- non-crystalline InGaZnO4, In atom (bonded to 6 O; 3.48 Å from the defect) at an O vacancy (charge 0; the missing O was bonded to 2 Ga and 1 Zn; nearest metals Ga at 1.4 Å, Ga at 1.5 Å, Zn at 2.8 Å, In at 2.9 Å and In at 3.4 Å): LAK on r²SCAN geometries (remark: such values missed their lab check, which had only other elements; a learned potential made the glass; includes a lasting rearrangement of the glass) ¹¹⁵In quadrupolar coupling constant C_Q -332 MHz